Simulation summary

rhombohedral Cu₃InO₂ (0001) surface [No. 166], 13.0 Å film by r2SCAN -> electron affinity χ 3.97 eV
La3Se2S [Immm] by PBE -> mean separation ⟨d⟩ between selenium and its 6 closest neighbors 3.044 Å
tetragonal SnGeS₄ [No. 88], two-dimensional (2D) nanosheet, 2 layers by rev-vdW-DF2 (remark: doubtful) -> directionally averaged hole effective mass (harmonic mean) 0.807 m₀
monoclinic GaAlIn₂As₃Sb [No. 6], As_In× defect (next to 2 As and 2 Sb), 32-atom cell, from the pure elements by LDA -> formation enthalpy 1.24 eV
CaCd3 [Pm-3m], neutral Ca interstitial, 32-atom cell, Cd-rich by PET-OMat-S (machine-learned potential) -> formation enthalpy 0.01 eV
monoclinic ZnMg₂Si₂ [No. 13] by PBEsol -> min. internuclear distance 2.389 Å
MnAl12 [Im-3], (001) surface, 11.1 Å film by r2SCAN -> workfunction 4.02 eV
rhombohedral Zr₂HfSe₆ [No. 148], two-dimensional (2D) nanosheet, 2 layers by r2SCAN+D3(BJ) -> valence band maximum below the vacuum level 5.93 eV